Simulation summary

VW3 (#225), (110) surface, 6.6 Å thin film; HSE06; electron work function 4.97 eV
Cs2NH5 (#8); BLYP+D3(BJ) (remark: doubtful: it relaxed to a cell whose proportions differ from the given one's by over 8%); lowest Γ-point phonon frequency excluding acoustic modes (imaginary reported as negative) 37.84 cm^-1
magnesium aluminate spinel; r2SCAN; unit-cell parameter a 8.078 Å [experiment: a = 8.083 Å (spinel, quenched from 1473 K, X-ray diffraction)]
Sr2Au3ZnGa4 (P-4m2), neutral Au-on-Zn antisite, 40-atom cell; HSE06; mean density of states in a window of roughly ±0.4 eV centred on EF 0.382 states/eV per atom
Sr2RuCoO6 (#12), neutral Co vacancy, cell size N_atoms = 40; WC; mean density of states in a window of roughly ±0.4 eV centred on EF 0.687 states/eV per atom; spin polarization around the Fermi energy 11.34 %; M_tot per cell 14.54 μ_B; largest atomic spin magnetic moment 2.518 μ_B
In8P3As2Sb3 (#8), C substituting for P (site 1 of 3), 1 of 9 replaced; HSE06 (remark: doubtful: the cell isn't fully relaxed); calculated HOMO-LUMO energy gap ΔEHL 0.000 eV
Mg5Ni3O8 (R-3m), neutral Mg vacancy (site 2 of 3), 32-atom cell; TASK; M_tot per cell 14 μ_B; largest atomic spin magnetic moment 1.774 μ_B
MgS2 (#166), (11-20) surface, 7.9 Å thin film; r²SCAN+D4; E_vac − E_VBM 5.41 eV
V4SnC2Se (P-6m2), (11-20) surface, 6.2 Å film; rev-vdW-DF2; mean density of states in a window of roughly ±0.2 eV centred on EF 0.822 states/eV per atom
ZrTi3Ge2 (#42); BLYP; mean density of states in a window of roughly ±0.4 eV centred on EF 1.085 states/eV per atom
Ra4Mg4SbP3H4 (#156); r²SCAN+rVV10 (remark: doubtful: it includes the strain energy of another functional's geometry); mixing energy relative to RaMgPH and RaMgSbH in the P3m1 structure 7.995 meV per atom
AsP (R-3m), sheet, 2 layers; r²SCAN+D3(BJ); E_vac − E_VBM 5.89 eV
Sb2TeSe2 (#12); r²SCAN+D3(BJ); shear modulus (VRH average) 20.08 GPa; VRH-averaged elastic modulus E 49.63 GPa; mixing energy relative to Sb2Te3 and Sb2Se3 in the R-3m structure -7.189 meV per atom; Poisson's ratio νH in the Hill approximation 0.236; polycrystalline longitudinal sound velocity 3.100 km s⁻¹; polycrystalline transverse sound velocity 1.823 km s⁻¹
InSbS (#12), sheet, thickness of 4 layers; rVV10; electron affinity 4.37 eV
Y2Au2Pb (#136); PET-OMat-S (machine-learned potential); formation energy from the elements -0.81 eV atom⁻¹
TiMo8 (#12), (100) surface, 18.0 Å thin film; EAM (force field); specific surface energy 2.80 J/m²